Calculated properties

We ran RPBE on an isolated In adatom at the A step of stepped Ni(111) (square microfacet) and found that its distance to the nearest Ni atom (at the step's foot) is 2.65 Å, its Bader charge (at the step's foot) is 0.39 e and its magnitude of its Hirshfeld spin moment (at the step's foot) is 0.08 μB.